Simulation summary

Task: estimate the DFT (r2SCAN) result for the (010) surface of CuAlTeS (Cc) (ending in Al over TeS, from the bulk band edges).
Answer: electron affinity 3.31 eV

Q: What does hybrid DFT (HSE06) give for S on N's site next to S on N's site in wurtzite AlN (P63mc)?
A: The binding energy (isolated defects minus complex) for Fermi energy at the valence band edge is -0.59 eV, the binding energy (isolated defects minus complex) for Fermi energy at mid-gap is -0.59 eV, the binding energy (isolated defects minus complex) for Fermi energy at the conduction band edge is 0.16 eV and the binding energy (isolated defects minus complex) for neutral defects is 0.14 eV.

Q: What does DFT (r2SCAN) give for the (110) surface of FeCo3 (P4/mmm) (ending in FeCo3 over FeCo3)?
A: The local moment on the iron atoms nearest the surface is 3.13 Bohr magnetons and the local moment on the cobalt atoms nearest the surface is 2.03 Bohr magnetons.

Q: What does DFT (r2SCAN) give for the (11-1) surface plane of CaCuP4O12 (C2/c, #15) (top layer O (out of PO), then a half layer of P, 3 O, P (out of PO) and O)?
A: The local moment on the copper atoms nearest the surface is 0.72 Bohr magnetons.

Q: What does r2SCAN with HSE06 band edges give for Sr5Mo2N7 (P-1, #2) (remark: only lower bounds)?
A: The p-type pinning energy E_pin(p) − E_VBM is -0.35 eV and the EC − EF at the n-type dopability limit is -0.06 eV.

Task: estimate the hybrid DFT (HSE06) result for the (001) surface plane of C14H14Cl2N4Pb (P2/c, #13) (top layer Cl (out of CCl), then H, Pb, C, NH, CCl and H, from the bulk band edges).
Answer: electron affinity 3.95 eV

Q: What does r2SCAN with HSE06 band edges give for Al on Si's site in BaY2Si2O7F2 (P-1) (site 2i at 0.27 0.93 0.22, in the growth that favours it most) (remark: further charges may be stable)?
A: The ΔHf (EF = E_VBM + Eg/2) is -0.24 eV.

Task: estimate the DFT (r2SCAN) result for the (111) surface plane of bixbyite Dy2O3 (top layer 3 O, then 3 O and 3 O) (remark: 4f levels left out).
Answer: energy of occupied surface states above the valence band maximum 0.55 eV, surface LUMO depth below the bulk conduction band minimum 0.42 eV and isotropic surface stress f (tensile positive) 0.7 N/m